Computed values

[DFT-r2SCAN] Fe6InGa3Al2 (space group Cm) (remark: doubtful): ΔE_f = -0.01 eV atom⁻¹
[MACE-MPA-0 (machine-learned potential)] ordered Mg0.25Cd0.25Zn0.5Se (space group I-4m2): ΔE_f = -0.63 eV atom⁻¹
[MS-B86bl] Hf2TaNbCr8 (space group P-4m2): ΔE_f = 0.02 eV atom⁻¹
[DFT-HSE06] ScGaTa2O8 (space group Cm): ΔE_f = -2.95 eV atom⁻¹
[rVV10] MgMn2O8 (space group P-3m1): ΔE_f = -1.63 eV atom⁻¹
[DFT-HSE06] RbHg2ScTe4 (space group I222): ΔE_f = -0.75 eV atom⁻¹
[r2SCAN+D3(BJ)] CSe2 (space group P42/mnm): ΔE_f = 0.68 eV atom⁻¹
[PET-OMAD-S (machine-learned potential)] D022 NbAl3: ΔE_f = -0.42 eV atom⁻¹
[BEEF-vdW] ordered In0.25Al0.75Sb0.25As0.75 (space group Pmm2): ΔE_f = -0.31 eV atom⁻¹
[DFT (LDA)] MoIr3Si5 (space group P3m1) (remark: doubtful: it includes the strain energy of another functional's geometry): ΔE_f = -0.47 eV atom⁻¹
[DFT-HSE06] MoVS3Se (space group Pm) (remark: doubtful: it includes the strain energy of another functional's geometry): ΔE_f = -0.76 eV atom⁻¹
[DFT-HSE06] SrLiSeF (space group P4/nmm): ΔE_f = -2.63 eV atom⁻¹
[PET-OMat-S (machine-learned potential)] Pt7Ni4 (space group P-1): ΔE_f = -0.06 eV atom⁻¹
[DFT-PBEsol] FePt2Co (space group Pmmm): ΔE_f = -0.14 eV atom⁻¹
[DFT-PBEsol] Sc4Sb3Se (space group Pmm2): ΔE_f = -1.13 eV atom⁻¹
[DFT-PBEsol] Na2LiAg3C6 (space group R32): ΔE_f = 0.50 eV atom⁻¹